Computed values

MgCdCo2O4 [R3m, no. 160]; HSE06 hybrid DFT (remark: not the ground state); largest spin moment on one atom: 2.592 μB
SmNi2P2 [Fmmm, no. 69]; MS0 (remark: doubtful: the run may have ended in a false, metastable or unconverged electronic or spin state); largest spin moment on one atom: 2.677 μB